Calculated properties

formula  system  theory  result
an intermediate of the gas-phase oxidative addition Mo(CO)5 + HI → MoHI(CO)5  singlet, with both the old and the new bonds  ωB97X-D3(BJ)  scissile I–H bond distance 1.82 Å; Mayer bond order of the I–H bond broken in the reaction 0.52; Mo-I bond distance (bond that forms during the reaction) 2.88 Å; bond order (Mayer) of the Mo–I bond formed on going from reactants to products 0.60; Mo-H bond distance (bond that forms during the reaction) 1.84 Å; bond order (Mayer) of the Mo–H bond formed on going from reactants to products 0.39
gas-phase oxidative addition RhCp(CO) + HI → RhHCpI(CO)  -  ωB97X-D3(BJ)  r(I···H) in the product (cleaved bond) 2.84 Å; Mayer bond order of the broken I-H bond in the product 0.03; distance between the newly bonded Rh and I atoms in the product 2.60 Å; MBO(Rh–I) for the new bond in the product 0.91; distance between the newly bonded Rh and H atoms in the product 1.54 Å; MBO(Rh–H) for the new bond in the product 0.85